{"compound": "amorphous HfO2 on amorphous InGa3Zn2O8", "system": "O atom (bonded to 3 Hf at 2.05 to 2.21 Å; 3.1 Å from the defect's centre; 3.4 Å into the amorphous HfO2 from the interface) at an O vacancy with added 2 F (charge 0; 1.4 Å into the amorphous HfO2 from the interface) in a stack", "method": "HSE06 ΔSCF", "remark": "atoms' shifts narrowly missed their lab check; one small model of the interface; includes a wider rearrangement of the stack", "oxygen 1s binding energy minus its average over the interior of the amorphous HfO2 lacking the defect [eV]": -0.46}